Li2O (Fm-3m) (temperature: 300) was studied in r²SCAN, where its lattice thermal conductivity along the most conductive direction at 300 K (BTE, r2SCAN) equals 22.34 W/m·K, its isotopically pure average lattice thermal conductivity at 300 K (r2SCAN, BTE) equals 23.21 W/m·K, its four-phonon (4ph) share of scattering among the phonons responsible for heat transport at 300 K from the Peierls–Boltzmann equation in r2SCAN equals 10.0 %, its κ-weighted median phonon MFP (r2SCAN, BTE, 300 K) equals 11.4 nm, its r2SCAN phonon thermal conductivity in the a direction at 300 K from Boltzmann transport theory equals 22.34 W/m·K and its r2SCAN lattice thermal conductivity κL in the b direction at 300 K from the phonon Boltzmann equation equals 22.34 W/m·K.